Computed values

At the r2SCAN molecular dynamics level, the recoil ejection of HfF from the surface of monoclinic HfO₂(-111) with a hydroxylated surface of 2.3 μ1-OH and 2.3 bridging OH per nm², in which 3.1 OH per nm² were replaced by F (outward-normal kick to the whole HfF group incl. shared ligands, 6 Hf-O and 1 F-Hf bonds to the surface, Hf 2.66 Å below the highest atom, 1.31 nm² cell, 0 K, one trajectory, 22.49 eV recoil, departing fragment = kicked atoms plus ligands that stayed on them, minus any that broke away) (remark: may be off, as the trajectory didn't conserve energy well) shows a kinetic energy of the departing fragment along the normal (at 259.3 fs) of 2.35 eV.